DFT results

- intermetallic YNi2 (space group I4/mmm), element: Ni: r2SCAN, with a core hole average Ni 2p3/2 binding energy (core-hole method) 852.29 eV, range of Ni 2p3/2 core-level binding energies across sites 0.05 eV
- lanthanum nickel antimonide LaNi2Sb2 (space group P4/nmm), element: Ni: r2SCAN, with a core hole average Ni 2p3/2 binding energy (core-hole method) 852.33 eV, range of Ni 2p3/2 core-level binding energies across sites 0.46 eV
- terbium nickel silicide TbNiSi3 (space group Cmmm), element: Ni: r2SCAN, with a core hole average Ni 2p3/2 binding energy (core-hole method) 853.41 eV, range of Ni 2p3/2 core-level binding energies across sites 0.00 eV
- yttrium nickel arsenide YNiAs (space group P-6m2): r2SCAN, with a core hole average Ni 2p3/2 binding energy (core-hole method) 852.36 eV, range of Ni 2p3/2 core-level binding energies across sites 0.00 eV